Formula	Symmetry	Case	Method	Remark	Result
Ti4SiC2S	P-6m2	(11-20) surface, 7.7 Å film	HSE06	-	electronic density of states near the Fermi level (within about 0.2 eV) 0.371 states/eV per atom
Mg$_{2}$Ag$_{2}$In	P4/mbm	Ga-for-In substitution, sublattice concentration 1/6	r2SCAN+D3(BJ)-ATM	-	energy of substitution 0.39 eV
NbMo$_{3}$Se$_{6}$Te$_{2}$	P3m1	neutral Te vacancy (site 2 of 2), 36-site supercell, all Δμ = 0 relative to the elemental phases	HSE06	doubtful: it includes the strain energy of another functional's geometry	formation enthalpy 2.52 eV
TlCoCl$_{3}$	P6$_{3}$/mmc	-	HSE06	-	maximum spin magnetic moment on a single atom 2.694 μ_B
Cu	C2/m	Pd on a lattice site (site 1 of 2), sublattice concentration 1/27	GGA-PBEsol	-	electronic density of states near the Fermi level (within about 0.4 eV) 0.283 states/eV per atom
CdHgZn2Te4	Cm	(010) surface, 8.8 Å film	HSE12	-	calculated electronic band gap 2.49 eV
ScNbGe	P4/nmm	-	r²SCAN	-	calculated electronic band gap 0.00 eV
4H-SnS$_{2}$	-	Te-for-Sn substitution, sublattice concentration 1/18	HSE06+D3(BJ)	-	energy of substitution 2.05 eV
Pt$_{4}$NiAu	P4/mmm	-	r2SCAN+rVV10	-	electronic density of states near the Fermi level (within about 0.2 eV) 0.791 states/eV per atom; maximum spin magnetic moment on a single atom 1.076 μ_B
In$_{2}$S$_{3}$	Pbam	-	LDA	-	electron effective mass m* 0.16 m0
Ru$_{5}$Co	P$\bar{3}$m1	-	LDA	-	electronic density of states near the Fermi level (within about 0.4 eV) 0.962 states/eV per atom; spin polarization near E$_{F}$ -2.55 %; maximum spin magnetic moment on a single atom 0.954 μ_B
β-Y2Si2O7	C2/m	Au substituting for Si, 1 in 6	HSE06	-	energy of substitution 12.47 eV
Y$_{3}$Pd$_{2}$Zn	P$\bar{3}$m1	-	PET-MAD-S 1.6 (machine-learned potential)	-	G$_{VRH}$ 30.17 GPa; Young's modulus (Voigt–Reuss–Hill average) 79.79 GPa; elastic stiffness coefficient c$_{11}$ 115.4 GPa; elastic stiffness coefficient c$_{12}$ 55.74 GPa; elastic stiffness coefficient c$_{13}$ 53.09 GPa; elastic stiffness coefficient c$_{33}$ 119.3 GPa
CaZnPH	P6$_{3}$mc	(11$\bar{2}$0) facet, 4.0 Å thick film	BLYP	-	IP 4.23 eV
V2Al3	-	(100) film, about 9 Å thick ({310} on the underlying cubic axes)	PBEsol+DMFT	-	largest persistent d-electron local moment in the paramagnet 0.973 μ_B; instantaneous d-shell moment (maximum over sites) 2.261 μ_B; m*/m$_{band}$ 1.567
MgCd$_{2}$Zn$_{2}$S$_{5}$	Imm2	(1 0 0) facet, 7.9 Å thick film	HSE06	-	surface energy σ 0.45 J m⁻²